Simulation summary

compound; case; theory; remark; entropy of reaction at 298 K and 1 bar [J/(mol K)]; zero-point energy correction to the reaction enthalpy [kJ mol⁻¹]
protonolysis reaction Ta(CH₃)₃Cl₂ + CH₃C(O)OH → Ta(CH₃C(O)O)(CH₃)₃Cl + HCl in the gas phase; -; ωB97X-D3(BJ); -; -36.2; -8.9
gas-phase reaction Hf(CH3O)3Cp + cyclo[NHSiH2NHSiH2] → Hf(NHSiH2NHSiH2OCH3)(CH3O)2Cp; "second reactant: a molecular model of a silazane ring of two Si; surface modeled: silicon nitride"; ωB97X-D3(BJ); "the new group bends back onto the metal, which a surface may not allow; a structure keeps a stray imaginary mode"; -210.2; 13.8
TaI₅ + Si₂Cl₆ → Ta(SiCl₃)I₄ + SiCl₃I (silylation, gas phase); -; ωB97X-D3(BJ); an atom bridges the metal and another atom in the product; 5.0; 0.2
ligand redistribution AlF₃(g) + SiCl(CH₃)₃(g) → AlClF₂(g) + SiF(CH₃)₃(g); -; ωB97X-D3(BJ); -; 11.4; -0.3
gas-phase abstraction reaction of Al(CH₃)₂Cl with GeH₃ to give Al(CH₃)₂ and GeH₃Cl; -; ωB97X-D3(BJ); -; -4.2; 4.8